{"compound": "moganite (SiO2)", "system": "[010], [001] shear strain component = +4.5%", "method": "r²SCAN", "mh* (harmonic average over directions) [m0]": 3.179, "E(ε) − E(0) [meV per atom]": 1.100, "stress in shear [GPa]": 0.620}
{"compound": "triclinic ZnAl2S2TeSe", "space_group": "P1", "method": "GGA-PBEsol", "mh* (harmonic average over directions) [m0]": 0.902, "median optical excitation energy [eV]": 5.360}
{"compound": "C10H14O4Ni", "space_group": "P-1", "method": "DFT-LDA", "remark": "doubtful", "mh* (harmonic average over directions) [m0]": 2.694}
{"compound": "triclinic C5H3IN2O2", "space_group": "P1", "system": "at 4 gigapascals", "method": "vdW-DF-cx", "mh* (harmonic average over directions) [m0]": 1.179}